[DFT (PBEsol)] tetragonal Fe2InSi (P4/mmm), spins alternating (100) planes: mean atomic volume = 12.6 A^3/atom
[r2SCAN meta-GGA] TaMo3 (Immm), -1% uniaxial strain along [001]: maximum first-shell bond length around tantalum = 2.773 Å, mean transverse strain ε_trans = 0.325 %
[r2SCAN meta-GGA] trigonal Cd2ZnTe3 (P3m1): G_H = 16.74 GPa, VRH-averaged elastic modulus E = 44.46 GPa, elastic tensor component C11 = 67.94 GPa, elastic tensor component C12 = 30.66 GPa, elastic tensor component C13 = 28.10 GPa
[PET-OMat-S (machine-learned potential)] Ti4GeN2 (Cmcm), +1.5% uniaxial strain along [100]: mean atomic volume = 12.5 A^3/atom
[HSE06+D3] orthorhombic ZrSnTe4 (Cmc2_1): maximum first-shell bond length around tellurium = 3.070 Å
[rMS-RPBEl] orthorhombic Pt5Ga3 (Pbam), -3% uniaxial strain along [001], other dimensions held: electronic DOS in a window of about ±0.4 eV centered on the Fermi energy = 0.277 states/eV per atom
[TASK] orthorhombic SiS2, -4.5% biaxial strain in the (010) plane: calculated minimum direct band gap = 4.655 eV
[SCAN+rVV10] trigonal Ga6NP5 (P3m1), +1% biaxial strain in the (0001) plane: mean atomic volume = 18.9 A^3/atom
[r²SCAN+D3(BJ)] orthorhombic CTe2 (Pnma): calculated minimum direct band gap = 1.167 eV
[DFT-LDA] tetragonal LiCdBN2 (I-4m2), on the lattice of LiMgBN2: reciprocal of the direction-averaged inverse hole effective mass = 0.867 m_0, elastic tensor component C11 = 139.9 GPa, elastic tensor component C12 = 164.6 GPa, elastic tensor component C13 = 160.7 GPa, elastic tensor component C33 = 213.8 GPa
[SevenNet-l3i5 (machine-learned potential)] tetragonal CaFeIrGe2 (I-4m2): elastic tensor component C44 = 40.20 GPa, Poisson's ratio ν_H in the Hill approximation = 0.318, v_L (polycrystal) = 4.122 km/s, transverse elastic wave velocity in the polycrystal = 2.128 km/s, Debye temperature (elastic) = 272.5 K
[r2SCAN meta-GGA] orthorhombic Gd4SnPTe2 (Cmmm), P2/m order with 62% unlike pairs: mean atomic volume = 28.6 A^3/atom